Calculated properties

r2SCAN predicts that Ba2TiTaO6 (P4/mmm) has an electronic DOS in a window of about ±0.2 eV centered on the Fermi energy of 0.237 states/eV per atom.